Simulation summary

H2* → 2 H* on Cp-precovered Ir(211) (2.2 Cp/nm²), 1.82 nm² cell / harmonic transition-state theory on optB88-vdW//rev-vdW-DF2 (remark: the same calculation in rev-vdW-DF2 missed its lab check on clean surfaces' barriers; any barrier to entering the layer is left out; the saddle is mainly another motion than the bond's breaking) / base-10 logarithm of the reaction probability per incident gas molecule at 300 °C, if not blocked by the layer -0.8
the reaction CH3CH2OH* → CH3CHOH* + H* on Mo(110) precovered with 1.7 C6H6 per nm², 1.75 nm² cell / harmonic transition-state theory on RPBE//rev-vdW-DF2 (remark: any barrier to entering the layer is left out) / base-10 logarithm of the reaction probability per incident gas molecule at 300 °C, if not blocked by the layer -13.0
reaction Rh(Me-amd)(CO)2* → Rh(CO)2* + Me-amd* on Rh(111) precovered with 10.2 H per nm², 1.57 nm² cell, Me-amd: N,N'-dimethylacetamidinate / harmonic transition-state theory on rev-vdW-DF2 (remark: this method missed its lab check on clean surfaces' barriers; the barrier may be far too high, as the path may not begin at the reactant's lowest pose; DFT didn't follow the whole path; may be too fast, as any rise to the separated fragments isn't counted) / base-10 logarithm of the reaction probability per incident gas molecule at 300 °C, if not blocked by the layer 0.0
reaction Ru(Me-amd)2(CO)2* → Ru(Me-amd)(CO)2* + Me-amd* on Ru(10-15) precovered with 5.9 CO per nm², 1.69 nm² cell, Me-amd: N,N'-dimethylacetamidinate / harmonic transition-state theory on optB88-vdW//rev-vdW-DF2 (remark: the same calculation in rev-vdW-DF2 missed its lab check on clean surfaces' barriers; any barrier to entering the layer is left out; may be too fast, as any rise to the separated fragments isn't counted) / base-10 logarithm of the reaction probability per incident gas molecule at 300 °C, if not blocked by the layer 0.0